S2Sc2Se in No. 6 by vdW-DF2 -> hole mass (harmonic mean over directions) 0.438 m_e, energy of mixing from Sc2Se3 and Sc2S3 in the P21/m structure 6.976 meV/atom